compound	system	theory	remark	result
amorphous HfO2 with 6.7 OH per nm²	reaction O-H* + HfCp(OMe)3 → O-Hf(C5H5)(OMe)2* + MeOH (HfCp(OMe)3 = (cyclopentadienyl)trimethoxohafnium) at a full inhibitor layer of butanethiol (bound by BuSH + OH* → C4H9S* + H2O; 3.3 per nm²), less one molecule per cell,, 1.19 nm² cell	HSE06-D3(BJ)//r2SCAN+rVV10	not checked against measurements; one patch of a glass that a learned potential made	E_TS − E(separated reactants) -0.88 eV; activation energy from the adsorbed state 0.66 eV; ΔE_TS = E_TS(with inhibitor) − E_TS(without inhibitor), best site on each surface 1.06 eV; ΔE_r for forming the adsorbed products from the non-interacting reactants -1.21 eV; net reaction energy with reactants and products at infinite separation -0.77 eV
clean Ru(0001)	reaction [C4H9Si]H* + HfCl4 → [C4H9Si]HfCl3* + HCl at a full inhibitor layer of butylsilane (bound by SiH3(nBu) → SiC4H10* + H2; 6.3 per nm²), less one molecule per cell,, cell footprint 1.57 nm²	rev-vdW-DF2//r2SCAN+rVV10	not checked against measurements; from a constrained structure, not a true saddle; the reference layer relaxed to a lower form; the top may be a constrained point on the way into the layer	E_TS − E(separated reactants) 2.61 eV
bare W(110)	reaction [C8H17O3P]H* + HfCl4 → [C8H17O3P]HfCl3* + HCl at a full inhibitor layer of octylphosphonic acid (bound by OctPO3H2 → PC8H18O3* + ½ H2; 5.4 per nm²), less one molecule per cell,, 1.48 nm² cell	rev-vdW-DF2//r2SCAN+rVV10	not checked against measurements; the reference layer relaxed to a lower form; the top may be a constrained point on the way into the layer	E_TS − E(separated reactants) 2.92 eV
a-SiO2 (4.1 OH/nm²)	reaction Co(CO)3(NO) → Co(CO)2(NO)* + CO at a full inhibitor layer of (dimethylamino)trimethylsilane (bound by SiMe3(NMe2) + H* → SiC3H9* + C2H7N; 2.8 per nm²), less one molecule per cell,, cell footprint 1.45 nm²	ωB97M-V//r2SCAN+rVV10	not checked against measurements; from a constrained structure, not a true saddle; its electronic state is in doubt; one patch of a glass that a learned potential made; the slab has a lower form	E_TS − E(separated reactants) 0.56 eV; activation energy from the adsorbed state 1.18 eV; ΔE_TS = E_TS(with inhibitor) − E_TS(without inhibitor), best site on each surface 0.15 eV
pristine (100) surface of TiN	reaction [C3H4F3S]* + MoCl5 → Cl* + [C3H4F3S]MoCl4 at a full inhibitor layer of CF3C2H4SH (bound by CF3C2H4SH → C3H4SF3* + ½ H2; 5.6 per nm²), less one molecule per cell,, cell footprint 1.78 nm²	optB88-vdW//r2SCAN+rVV10	not checked against measurements; from a constrained structure, not a true saddle; the top may be a constrained point on the way into the layer	E_TS − E(separated reactants) 0.68 eV
clean Cu(111)	reaction [C2H3O2]* + HfCp(OMe)3 → OMe* + [C2H3O2]Hf(C5H5)(OMe)2* (HfCp(OMe)3 = (cyclopentadienyl)trimethoxohafnium) at a full inhibitor layer of acetic acid (bound by AcOH → C2H3O2* + ½ H2; 6.7 per nm²), less one molecule per cell,, cell footprint 1.48 nm²	rev-vdW-DF2//r2SCAN+rVV10	not checked against measurements	E_TS − E(separated reactants) 0.74 eV; activation energy from the adsorbed state 1.37 eV; ΔE_r for forming the adsorbed products from the non-interacting reactants -0.41 eV